Computed values

- gas-phase ionizing electron–HfCl3(NiPr2) collision yielding HfCl3 + NiPr2⁺ + 2e (fragment ion rearranged): PBE0-D3(BJ)//ωB97X-D3(BJ) (remark: not checked against measurements) Eth (thermochemical, 0 K) 9.37 eV
- bixbyite In2O3, substitutional Ni impurity at the In site, In(S6) site, q = +1, without phonon-carrier scattering, n_def = 1e20 cm⁻³: PBEsol (partly with r2SCAN force constants) + T-matrix and Boltzmann transport (remark: the same calculation in r2SCAN missed its lab check on dopants that give free carriers; the defect's scattering is probably a little low; the change in the bonds probably reaches beyond the atoms calculated) average rate of phonon scattering by defects at 0.5 THz 0.028 ns⁻¹, average rate of phonon scattering by defects at 1 THz 0.38 ns⁻¹, average rate of phonon scattering by defects at 1.5 THz 1.6 ns⁻¹, average rate of phonon scattering by defects at 2 THz 4.6 ns⁻¹, average rate of phonon scattering by defects at 3 THz 34 ns⁻¹, average rate of phonon scattering by defects at 4 THz 54 ns⁻¹
- a 2-atom Sn cluster on α-cristobalite SiO2(101) with 4.9 single silanols per nm², lowest form found, unreacted with the surface: rev-vdW-DF2 (remark: the same calculation in r2SCAN+rVV10 missed its lab check) binding energy per atom relative to isolated adatoms (positive = bound) 0.88 eV, binding energy of one atom to the rest of the adsorbed cluster, relative to an isolated adatom (positive if bound) 1.76 eV
- reaction SbCl2I⁺(g) → SbClI(g) + Cl⁺(g): ωB97M-V//ωB97X-D3(BJ) (remark: not checked against measurements) fragmentation energy at 0 K 6.67 eV
- hydroxylated α-Al2O3(0001) termination with 15.3 μ-OH/nm², surface O atom (bonded to H and 2 Al, and to Mg of the adsorbate; 0.1 Å above the adsorbate-free surface's top heavy atom; one of 2 alike) beside the adsorbed product of the step O-H* + MgCp2 → O-Mg(C5H5)* + CpH, coverage 0.73 × 10¹⁴ cm⁻²: r2SCAN on r2SCAN+rVV10 geometries (remark: the product may have lower forms) Bader effective charge of oxygen in the ground state -1.51 e, Bader atomic charge q(O) in the core-hole final state, hole charge counted -0.93 e
- WF6/AlN(10-10), clean surface, non-dissociative adsorption, θ = 1.08 nm⁻²: ωB97M-V//r2SCAN+rVV10 (remark: not checked against measurements; partly dissociated, with a bond stretched by over 18%; at best metastable, as a reacted form is lower in r2SCAN+rVV10) ΔE_ads (negative means binding) -4.04 eV
- gas-phase dissociative ionization e⁻ + RhCp(C2H4) → Rh(C2H4) + Cp⁺ + 2 e⁻: r2SCAN-D4//ωB97X-D3(BJ) (remark: not checked against measurements) Eth (thermochemical, 0 K) 11.47 eV
- the gas-phase abstraction Ru(EtCp)2 + H → Ru(cyclo[C(CH2CH2)CHCHCHCH])(EtCp) + H2: r2SCAN-D4//ωB97X-D3(BJ) (remark: the same calculation in ωB97M-V missed its lab check on transition metals' reaction enthalpies) ΔH_rxn at 298 K -27.7 kJ/mol
- the reaction MoO2I2* → MoO2I* + I* on Mo(110) precovered with 8.9 C per nm², 1.12 nm² cell: harmonic transition-state theory on rev-vdW-DF2 (remark: this method missed its lab check on clean surfaces' barriers; the surface itself rearranges; the layer rearranges into a higher form than its reference, and a lower one may exist; the layer has a lower arrangement that the search missed; may include a further rebuilding of the surface; the products may have a lower form, or attract) log10 of the reverse rate constant in s⁻¹ at 300 °C, per site at unit coverages 11.0
- reaction [Ge(OH)6]²⁻ + C2H2O4 ⇌ [Ge(C2O4)(OH)4]²⁻ + 2 H2O in aqueous solution, ligand, in any protonation state: oxalate: r2SCAN-D4/SMD//B3LYP-D4 with no outer waters (remark: not checked against measurements, and ωB97M-V/SMD's mean absolute error on binding constants is 8.1 log units) log10(Keq) at T = 25 °C 25.8
- bare InP(110), Cl atom (bonded to In of the surface) of reacted Cl2 (split into Cl (on In) and Cl (on P)), coverage 0.68 per nm²: r2SCAN ΔSCF on r2SCAN+rVV10 geometries (remark: not checked against measurements; other products may be lower) Cl 2p3/2 binding energy shift relative to Cl bonded to Cl in gas-phase Cl2 -5.40 eV, initial-state term of ΔEB(Cl 2p3/2) relative to Cl bonded to Cl in gaseous Cl2 -2.85 eV, final-state relaxation contribution to the Cl 2p3/2 chemical shift referenced to Cl bonded to Cl in the free Cl2 molecule -2.55 eV
- the gas-phase ion-pair formation e⁻ + SiHClI → SiHCl⁺ + I⁻ + e⁻: B2GP-PLYP-D3(BJ)//ωB97X-D3(BJ) (remark: not checked against measurements) Eth (thermochemical, 0 K) 8.06 eV
- the reaction CH2C* + O* → CHC* + OH* on Cu(111): RPBE//rev-vdW-DF2 (remark: not checked against measurements) energy of reaction with all species adsorbed separately -0.07 eV
- wurtzite GaN with Sr on 12.5% of the cation sites and Zr on 12.5% of the cation sites, stress-free, one quasi-random Ga36Sr6Zr6N48 cell, single domain: r2SCAN+rVV10 (remark: this method missed its lab check) piezoelectric tensor component d33 6.4 pm/V, piezoelectric tensor component d31 -3.1 pm/V, piezoelectric tensor component d15 -4.9 pm/V, effective d33,f of a film clamped by its substrate, along c 3.85 pm/V
- the gas-phase oxidative addition RhCl(CO) + NH3 → RhH(NH2)Cl(CO): CCSD(T)//ωB97X-D3(BJ) (remark: the same calculation in ωB97M-V missed its lab check on activation energies; its basis overbinds saddles with such heavy atoms, so the barrier is probably too low) H(TS) − H(separated reactants) at 298 K on the triplet (S = 1) surface 113.9 kJ/mol
- (Al_Hf, V_O) defect pair at the 180° domain wall parallel to (100) in the polar orthorhombic Pca2₁ phase of HfO2, DW with no tetragonal-mode reversal or polar-layer shift, charge state +1, complex at (0, 0, 0) and (0.25, -0.25, 0.25) of the nonpolar parent, 3-coordinate O site, 51 Å² of DW per complex: LDA on r2SCAN+rVV10 geometries (remark: not checked against measurements; uncorrected for its images' field, which can attract the wall) absolute value of the defect energy difference between the two domains 0.716 eV
- monoclinic ordered Ga0.125Al0.875N in #8, Ti at an interstitial site, ordered compound, μi set to the pure elements: rev-vdW-DF2 with HSE06 band edges (remark: a lower state may be missing; not checked against measurements) midgap formation energy 5.73 eV, energetically most favorable charge state, Fermi level halfway between VBM and CBM 2 e
- Gd-Ta co-doped m-HfO2 (P21/c), 3.12 cat% Gd and 3.12 cat% Ta, zero pressure, one Hf30GdTaO64 SQS: DFT (r2SCAN) (remark: not checked against measurements) ΔE vs. Pca2_1 -56.3 meV per formula unit
- interstitial H in a stack of monoclinic HfO2(010) between W(110) electrodes with 5.6 more O per nm², interface #1, 1.3 Å from the electrode's outermost atomic layer, 9.4×10¹³/cm²: hybrid DFT (HSE06) (remark: one site in one model; only its sign was checked against measurements) electron barrier shift (positive for an increase in effective work function) -0.03 eV
- aqueous conversion of [Ce(C2H4O2)(OH)(H2O)7]³⁺ (capped square antiprismatic, singlet, ligand bound by 1 carboxyl O, protonated at carboxyl O) to [Ce(C2H3O2)(H2O)8]³⁺ (capped square antiprismatic, singlet, ligand bound by 1 carboxyl O), balanced by liquid water; ligand, in any protonation state: acetate: LC-ωPBE-D3(BJ)/SMD//B3LYP-D4 with no outer waters (remark: not checked against measurements) ΔG⦵ at 25 °C 4.9 kJ/mol
- intermediate in the aqueous oxidation of the Si-H bond of Si(OSiH3)(SiH3)2-H (a cluster model of silicon's native oxide) by H2O2, 3 further explicit waters, etchant at 1 mol/L, multistep oxidation; at this point: adduct: B3LYP-D4/C-PCM Si–H distance to the leaving group 1.493 Å
- near-interface oxygen vacancy in a-Al2O3/a-InGaZnO4, 2.0 Å into the amorphous Al2O3 from interface 2, total charge +1, reaction: H in the O vacancy → the vacancy + H on a nearby anion: DFT (r2SCAN) (remark: one path at one site in one model; an end point may not be fully relaxed; only H's modes are counted; not checked against measurements) vibrational zero-point term in the forward activation barrier for ¹H -0.041 eV, change in forward barrier height due to zero-point energy, deuterated -0.029 eV, zero-point contribution to the barrier of the back reaction with hydrogen -0.158 eV, zero-point vibrational energy correction to the reverse activation barrier, deuterium isotope -0.111 eV, zero-point energy correction to the reaction energy, with hydrogen 0.116 eV, ΔE_ZPE (reaction, D) 0.082 eV
- Si40O40N18C10H14 model of amorphous SiOCN with 11 at.% hydrogen, reaction Si-N + NH3 → Si-NH2 + H-N of one molecule with one Si-N bond, at one 1.75 Å bond picked for a low transition state and for a low product, with the attacked Si bonded to 2 O and 2 N, and the leaving N to 3 Si at angles of 125° and 126° to the bond, with the molecule beside it, before it reacts: r2SCAN+rVV10 (remark: the glass is a bond-switching model) q_Bader(attacked Si) 3.18 e, q_Bader(leaving N) -2.29 e, Bader charge on the N atom of the molecule -1.21 e, partial charge (Bader) on the transferred H 0.41 e
- HfI4 adsorbed on β-Si3N4(0001) with 6.0 F and 6.0 NH per nm², coverage 0.67 per nm², intact: r2SCAN+rVV10 (remark: not checked against measurements) ΔE_ads (negative means binding) -0.58 eV